{"compound": "Hf₂CN", "space_group": "R3m", "method": "AM05", "density of electronic states g(E) within roughly 0.2 eV on either side of the Fermi level [states/eV per atom]": 0.326, "average Fermi velocity [10⁵ m/s]": 5.206}
{"compound": "ordered Al₀.₂₅Ga₀.₇₅Sb", "space_group": "P-43m", "method": "LDA", "calculated E_gap [eV]": 0.34}